Computed values

When GdTeSe2O [P4/nmm] (+3.6% [100]/[001] shear strain) is calculated with PBEsol+U, the average DOS within approximately ±0.2 eV of the Fermi level is 0.139 states/eV per atom, the spin polarization near EF is 0.14 % and the maximum spin magnetic moment on a single atom is 6.854 μB.
When Ga3AlRu6W2 [I4mm] is calculated with r²SCAN, the ΔHf is -0.34 eV per atom.
We ran BEEF-vdW on HgZnCuBS4 [I-4] and found that its electron effective mass is 0.15 m_0.
When NbTiGeC [P63mc] is calculated with PET-MAD-S 1.6 (machine-learned potential), the bulk modulus K is 153 GPa.
When MgK2SiS4 [I-42m] is calculated with GGA-PBEsol, the lowest ω_opt(Γ) (< 0 if imaginary) is 87.34 1/cm.
When CaCdH2O2F2 [Pm] is calculated with GGA-PBEsol, the G_VRH is 27.07 GPa, the Young's modulus (Voigt–Reuss–Hill average) is 72.58 GPa, the max. Γ phonon freq. (computed cell) is 3368 1/cm, the mixing enthalpy with respect to Pmn21 CaHOF and Pmn21 CdHOF is -0.987 meV/atom, the Hill-averaged Poisson ratio is 0.341 and the longitudinal sound velocity vl (polycrystalline) is 5.293 km s⁻¹.
We ran MACE-MPA-0 (machine-learned potential) on AgAuCa [Imma] and found that its G_VRH is 18.91 GPa, its Young's modulus (Voigt–Reuss–Hill average) is 50.86 GPa, its Hill-averaged Poisson ratio is 0.345, its longitudinal sound velocity vl (polycrystalline) is 3.048 km s⁻¹, its speed of sound (shear waves, polycrystal) is 1.484 km s⁻¹ and its elastic Debye temperature θD is 176.5 K.
We ran GAM on ordered Mg0.6Zn0.4O [R-3m] (biaxially strained by -0.8% in the (0001) plane) and found that its computed smallest valence-to-conduction band gap at the same k-point is 2.893 eV.
We ran r²SCAN on BiIrTi6 [Pm-3] (biaxially strained by +1.5% in the (001) plane) and found that its average DOS within approximately ±0.2 eV of the Fermi level is 1.013 states/eV per atom, its E_strained − E_unstrained is 6.073 meV/atom and its mean in-plane stress σ∥ (positive = tensile) is 3.669 GPa.
We ran DFT-LDA on Co3N [P6322] (+1.5% uniaxial strain along [0001]) and found that its net magnetic moment μ is 0.57 μ_B/atom.
We ran r²SCAN on FrCs4HBr4 [I4/m] (+3% uniaxial strain along [100], other dimensions held) and found that its E_strained − E_unstrained is 2.644 meV/atom and its uniaxial stress σ (positive in tension) is 0.577 GPa.
We ran r²SCAN on NiHf [Cmcm] (lattice fixed to that of HfPd) and found that its average DOS within approximately ±0.2 eV of the Fermi level is 0.658 states/eV per atom, its average vF is 3.182 10⁵ m/s, its direction-averaged ωp is 3.408 eV and its direction-averaged resistivity scaling figure of merit (ρ0λ) is 16.03 10⁻¹⁶ Ω m².
When OsSi4P4 [P1] (-1.5% uniaxial strain along [010]) is calculated with r²SCAN, the first-shell P bond distance (max.) is 2.440 Å and the mean strain normal to the load axis is 0.338 %.
We ran rev-vdW-DF2 on CaRb2BrClI2 [Immm] and found that its speed of sound (shear waves, polycrystal) is 1.282 km s⁻¹ and its elastic Debye temperature θD is 125.7 K.
When RbCl2F [P4/mmm] (+1% strain applied along the [100] axis) is calculated with DFT-LDA, the V/N is 24.4 Å³ per atom.
When SrPbCu2O2S2 [P3m1] is calculated with mBEEF, the average DOS within approximately ±0.2 eV of the Fermi level is 0.756 states/eV per atom.
We ran GGA-PBEsol on PtIrMo4Nb2 [Pm] (remark: without LO-TO splitting) and found that its highest optical phonon frequency at Γ is 304 1/cm.
When HgCdCs2Sb2 [P-6m2] is calculated with PET-MAD-S 1.6 (machine-learned potential), the bulk modulus K is 22 GPa.
We ran GGA-PBEsol on AgYSe2 [P2/m] and found that its low-frequency dielectric constant is 16.3.
We ran optB88-vdW on InAgAs2 [P2/m] and found that its computed energy band gap is 0.00 eV.
We ran rVV10 on InAlY2I8 [P-1] (remark: without LO-TO splitting) and found that its highest optical phonon frequency at Γ is 176 1/cm.
We ran GGA-PBEsol on AlNi8La2Si [Immm] and found that its lowest ω_opt(Γ) (< 0 if imaginary) is 75.31 1/cm.
When AuGaSe2O8 [C2/m] is calculated with HSE, the electron effective mass is 0.48 m_0.
We ran r2SCAN+D3(BJ) on ZnHgMg2S4 [P3m1] and found that its low-frequency dielectric constant is 9.2.
We ran HSEsol on ZnBaGe [P63/mmc] (biaxially strained by +0.8% in the (0001) plane) and found that its lowest ω_opt(Γ) (< 0 if imaginary) is 67.15 1/cm.
When AlGa2In3N6 [Pmm2] is calculated with GGA-PBEsol, the V/N is 13.1 Å³ per atom.
We ran GGA-PBEsol on In5RuLa [P4/mmm] (remark: without LO-TO splitting) and found that its highest optical phonon frequency at Γ is 195 1/cm.
We ran r²SCAN on AlLiSiSe4 [I-4] (remark: without LO-TO splitting) and found that its highest optical phonon frequency at Γ is 418 1/cm.
When BeAu2SiTe4 [I-4] is calculated with GGA-PBEsol, the ΔHf is -0.06 eV per atom.
When AgPd4 [C2/m] is calculated with EAM (force field), the V/N is 15.1 Å³ per atom.
We ran GGA-PBEsol on GaIn3ScN5 [R3m] and found that its electron effective mass is 0.09 m_0.
When AuSr2 [I4/mmm] is calculated with SevenNet-l3i5 (machine-learned potential), the ΔHf is -0.55 eV per atom.